Sr2Cu2SiGe (space group No. 25), neutral native Si interstitial, supercell of 24 atoms | revPBE+D3(BJ) | density of states N(E) averaged over approximately E_F ± 0.4 eV 0.449 states/eV per atom
BaIn4Si3 (barium indium silicide) (space group No. 123) | PBE+SOC | density of states N(E) averaged over approximately E_F ± 0.4 eV 0.491 states/eV per atom
YPbPS (space group No. 123) | PBEsol | density of states N(E) averaged over approximately E_F ± 0.4 eV 0.106 states/eV per atom
FeCoB2 (iron cobalt boride) (space group No. 31), substitutional Al on the Fe site, Al doping level: 12.5% | PBE | density of states N(E) averaged over approximately E_F ± 0.4 eV 0.554 states/eV per atom | spin polarization near the Fermi level -24.07 % | M_tot per cell 3.093 Bohr magnetons | largest single-site spin moment (m_max) 1.082 Bohr magnetons
In4Te3 (space group R-3m), neutral In vacancy (next to 3 In and 3 Te), 28-atom cell | r2SCAN+D4 | density of states N(E) averaged over approximately E_F ± 0.4 eV 0.405 states/eV per atom
WMoGeSi3 (space group No. 99), substitutional Pb on the Mo site, substituted fraction x = 1/4 | LDA | density of states N(E) averaged over approximately E_F ± 0.4 eV 0.334 states/eV per atom
MgAgSb (magnesium silver antimonide) (space group No. 119), neutral Ag on the Mg site, biaxial ε_∥ = +1.2% on (001), 24 atoms/cell | TPSS | density of states N(E) averaged over approximately E_F ± 0.4 eV 0.187 states/eV per atom
Pt2Ni6GeSi7 (space group Pm), Al substituting for Ni (site 6 of 6), 8.33% Al | PBE | density of states N(E) averaged over approximately E_F ± 0.4 eV 0.370 states/eV per atom
LaB2C2 (space group No. 12) | PBE | density of states N(E) averaged over approximately E_F ± 0.4 eV 0.190 states/eV per atom
ZrMoCS (space group No. 187), substitutional P on the S site (next to 6 Mo), P doping level: 25% | rev-vdW-DF2 | density of states N(E) averaged over approximately E_F ± 0.4 eV 0.475 states/eV per atom
Zr4CN3 (space group No. 47) | PBE | density of states N(E) averaged over approximately E_F ± 0.4 eV 0.318 states/eV per atom
Nb2MoSi6 (niobium molybdenum silicide) (space group No. 21), substitutional Ta on the Nb site, Ta doping level: 12.5% | PBEsol | density of states N(E) averaged over approximately E_F ± 0.4 eV 0.323 states/eV per atom
L10 IrMn, substitutional Co on the Mn site, substituted fraction x = 1/16 | PBE | density of states N(E) averaged over approximately E_F ± 0.4 eV 1.084 states/eV per atom | M_tot per cell 0.004 Bohr magnetons | largest single-site spin moment (m_max) 2.481 Bohr magnetons
ordered Zr0.25Ti0.75Si (space group No. 6), ε_biaxial = -2.4%, strain plane (100) in the ordered-cell basis | r2SCAN+D3(BJ) | density of states N(E) averaged over approximately E_F ± 0.4 eV 0.344 states/eV per atom
WSiC2 (space group No. 160) | PBEsol | density of states N(E) averaged over approximately E_F ± 0.4 eV 0.407 states/eV per atom
Al8C3Si3 (space group No. 2) | PBEsol+D3 | density of states N(E) averaged over approximately E_F ± 0.4 eV 0.262 states/eV per atom
Fe3CoNi2 intermetallic (space group No. 47) | PBE | density of states N(E) averaged over approximately E_F ± 0.4 eV 0.958 states/eV per atom | spin polarization near the Fermi level -46.13 % | largest single-site spin moment (m_max) 2.661 Bohr magnetons
GeSi4C (space group No. 156), neutral Si vacancy (site 2 of 4), supercell of 24 atoms | revPBE | density of states N(E) averaged over approximately E_F ± 0.4 eV 0.170 states/eV per atom
Pt (space group No. 225), Ni at a substitutional site, Ni doping level: 12.5% | PBEsol | density of states N(E) averaged over approximately E_F ± 0.4 eV 1.430 states/eV per atom | spin polarization near the Fermi level -22.82 % | largest single-site spin moment (m_max) 0.907 Bohr magnetons
ordered Sn0.875Ge0.125 (space group No. 215) | PBE+D3(BJ) | density of states N(E) averaged over approximately E_F ± 0.4 eV 0.101 states/eV per atom
W3NbS7Se (space group No. 156), substitutional Sb on the S site (site 5 of 7), Sb doping level: 4.76% | r2SCAN+D3(BJ) | density of states N(E) averaged over approximately E_F ± 0.4 eV 0.339 states/eV per atom
ordered Sn0.5Ge0.5Se2 (space group No. 10), substitutional Sb on the Se site (next to 2 Ge and 1 Sn), substituted fraction x = 1/16 | LDA | density of states N(E) averaged over approximately E_F ± 0.4 eV 0.299 states/eV per atom
HfZrCN (space group No. 160), substitutional Bi on the Zr site, Bi doping level: 14.3% | PBE | density of states N(E) averaged over approximately E_F ± 0.4 eV 0.237 states/eV per atom
L12 PtNi3 (space group Pm-3m) | PBE | density of states N(E) averaged over approximately E_F ± 0.4 eV 1.491 states/eV per atom | spin polarization near the Fermi level -50.22 % | largest single-site spin moment (m_max) 0.685 Bohr magnetons